Simulation summary

Within HSE06+rVV10 on r2SCAN+rVV10 geometries, an isolated Ta atom on suspended defect-free single-layer 2H-MoS2, strained 2% biaxially in tension (remark: the same calculation in r2SCAN+rVV10 missed its lab check) is found to have a penetration transition-state energy vs. free atom of -3.56 eV.
Within r2SCAN+rVV10, single Nb atom on a suspended 1T-PtSe2 monolayer containing a single Pt vacancy (remark: this method missed its lab check; may not be converged) is found to have a penetration transition-state energy vs. free atom of -4.11 eV and a transition-state energy for passing through the sheet, relative to bulk Nb of 2.66 eV.